Crystal  Symmetry  System  Theory  Remark  Result
LiSrN  P4_2/mmc, no. 131  -  PBEsol, on the structure from B3LYP, of the electrons alone, at long wavelengths  -  n (PBEsol) 2.612; PBEsol birefringence 0.283
GeBrF  Pnma, no. 62  wavelength: 200, thickness: 2000, diameter: 50, bias: 3, gap: HSE06, bands: semilocal  HSE06, with r²SCAN's spin-orbit correction  -  computed bandgap of the photodiode absorber 3.91 eV
Sc4GaS3  I4/mmm, no. 139  -  DFT (r2SCAN)  -  incompressibility 94 GPa
NdTa3O9  P2_1/m, no. 11  -  r²SCAN+rVV10  -  incompressibility 150 GPa
Mg2ZnAs2  P3m1, no. 156  -  DD-r²SCANH with spin-orbit coupling  -  smallest vertical gap relative to the band gap Eg, both from DD-r2SCANH 0.25 eV
HfTe4  P4/mcc, no. 124  -  hybrid DFT (HSE06)  without scattering by electrons; metallic, and in good metals electrons carry most of the heat; the lattice part leaves out scattering by electrons, so may be too high  electronic part of the thermal conductivity (WF law, r2SCAN, 300 K) 9.30 W m⁻¹ K⁻¹; a-axis lattice thermal conductivity at 300 K (BTE, HSE06) 2.84 W m⁻¹ K⁻¹; bb component of the lattice thermal conductivity tensor at 300 K (BTE with HSE06 force constants) 2.84 W m⁻¹ K⁻¹; HSE06 κph(300 K) along the crystallographic c axis from the Peierls–Boltzmann equation 4.81 W m⁻¹ K⁻¹; κL,avg (300 K, isotopically pure, BTE, HSE06) 3.54 W m⁻¹ K⁻¹; HSE06 BTE lattice thermal conductivity κL in the best-conducting direction at 300 K 4.81 W m⁻¹ K⁻¹
tetragonal CaTiO3  I4/mcm, no. 140  -  hybrid DFT (HSE06)  without LO-TO splitting  ω_max(Γ) 862 cm-1
Ta3O7F  Cmmm, no. 65  -  hybrid DFT (HSE06)  -  computed min. direct gap 4.42 eV